Calculated properties

- monoclinic ordered BiSI0.5Br0.5 in No. 13: HSE06+D3 net magnetic moment μ 0.0 μB/atom
- trigonal CsSnVO4 (cesium tin vanadium oxide) in No. 156: r²SCAN net magnetic moment μ 0.0 μB/atom